[HSE06 ΔSCF on r2SCAN+rVV10 geometries] non-crystalline HfO₂ carrying 6.7 fluorine atoms per nm² of surface, C atom (bonded to 3 H and Al; C-Al 1.99 Å) of intact adsorbed AlMe3, surface coverage 0.84 nm⁻² (remark: its lab check passed, but had no case like this; one small patch, and a learned potential made the glass; the surface is metastable, as it has a lower form): C 1s BE (vs. E_vac of the adsorbate-free surface, one-point calibration to experiment) = 288.79 eV
[HSE06 ΔSCF on r2SCAN+rVV10 geometries] OH-terminated α-cristobalite SiO₂(101) bearing 4.9 single Si–OH groups per square nanometer, C atom (in C12H14O3Y; bonded to H, O and 2 C) of the adsorbed product of the step O-Y(MeCp)2* + O3 → O-Y(MeCp)(MeCpO3)* (earlier: Y(MeCp)3 binds at O-H and loses MeCp as MeCpH), surface coverage 0.61 nm⁻² (remark: its lab check passed, but had no case like this; the product may have lower forms): C 1s BE (vs. E_vac of the adsorbate-free surface, one-point calibration to experiment) = 291.83 eV